Ga vacancy near the Al2O3/As-terminated In0.5Ga0.5As(001) interface, 5.4 Å into the In0.5Ga0.5As from interface 2, the lower As-terminated (001) face of In0.5Ga0.5As against Al2O3, at a site bonded to 4 As by HSE06 (remark: one site in one model; the defect moves or rebonds away from this site; includes a wider rearrangement of the stack; not converged with the cell's size; this method missed its lab check; includes rebonding) => offset ΔQ of the potential energy minima in the configuration coordinate diagram, +1/-1 44.3 amu^½ Å
monoclinic HfO2 in P21/c, W on Hf's site next to a vacancy of O, on the O site with 3 Hf neighbours at a mean 2.08 Å, net spin 2 μB at charge +2 and 1 μB at charge +1, in a metastable form at charge +2 and +1 by HISS => generalized coordinate change ΔQ, charge states +2/+1 3.65 amu^½ Å, largest single-atom relaxation between charge states +2 and +1 0.19 Å
silicon, substitutional Ge impurity paired with the N interstitial (Ge_Si–N_i), net spin 0 μB at charge +1 and 1 μB at charge 0 by DD-r2SCAN => generalized coordinate change ΔQ, charge states +1/0 2.15 amu^½ Å, largest single-atom relaxation between charge states +1 and 0 0.38 Å
4H-silicon carbide in P6_3mc, hexagonal, Si-site Mg paired with the H interstitial (Mg_Si–H_i), on the quasi-cubic site of Si, net spin 2 μB at charge +1 and 1 μB at charge 0, in a metastable form at charge +1 by DD-r2SCAN => generalized coordinate change ΔQ, charge states +1/0 0.93 amu^½ Å, largest single-atom relaxation between charge states +1 and 0 0.15 Å
alpha-aluminum oxide in R-3c, rhombohedral, Al-site Nb (NbAl), net spin 1 μB at charge +1 and 2 μB at charge 0 by HSE06 => generalized coordinate change ΔQ, charge states +1/0 1.15 amu^½ Å, largest single-atom relaxation between charge states +1 and 0 0.10 Å
rutile SnO2 in P42/mnm, Os on Sn's site, net spin 0 μB at charge +2 and 1 μB at charge +1, in a metastable form at charge +1 by DD-r2SCAN (remark: a lower electronic state was found) => generalized coordinate change ΔQ, charge states +2/+1 1.77 amu^½ Å, largest single-atom relaxation between charge states +2 and +1 0.11 Å
gallium(III) arsenide, W interstitial (W_i), net spin 3 μB at charge +3 and 2 μB at charge +2 by HISS => generalized coordinate change ΔQ, charge states +3/+2 2.30 amu^½ Å, largest single-atom relaxation between charge states +3 and +2 0.11 Å
magnesia, Mg-site Re (ReMg), net spin 1 μB at charge +4 and 2 μB at charge +3 by HISS (remark: an unsure charge correction) => generalized coordinate change ΔQ, charge states +4/+3 1.06 amu^½ Å, largest single-atom relaxation between charge states +4 and +3 0.09 Å
H interstitial near the amorphous Al2O3/bixbyite In2O3(001) interface, 1.2 Å into the amorphous Al2O3 from interface 1, bonded to 1 O at charge +1, bonded to 2 In at charge -1 by HSE06 (remark: one site in one model; a metastable level; its depth differs with its charge; this method missed its lab check; includes rebonding) => offset ΔQ of the potential energy minima in the configuration coordinate diagram, 0/-1 13.6 amu^½ Å
N on O's site near the interface of SiO2 on the polar faces of GaN, 1.2 Å into the amorphous SiO2 from interface 2, the N face, (000-1), of GaN against SiO2, at a site bonded to 2 Si by HSE06 (remark: one site in one model; a metastable level; includes a wider rearrangement of the stack; not converged with the cell's size; this method missed its lab check; includes rebonding) => offset ΔQ of the potential energy minima in the configuration coordinate diagram, +1/0 11.7 amu^½ Å
germanium, substitutional Pd impurity (PdGe), net spin 0 μB at charge 0 and 1 μB at charge -1 by r2SCAN (remark: the spin is unsure) => generalized coordinate change ΔQ, charge states 0/-1 2.44 amu^½ Å, largest single-atom relaxation between charge states 0 and -1 0.09 Å
interstitial H near the GeO2/Ge(110) interface, 2.4 Å into the Ge from interface 2, bonded to 2 Ge at charge +1, bonded to 1 Ge at charge -1 by HSE06 (remark: one site in one model; a metastable level; this method missed its lab check; includes rebonding) => offset ΔQ of the potential energy minima in the configuration coordinate diagram, 0/-1 10.1 amu^½ Å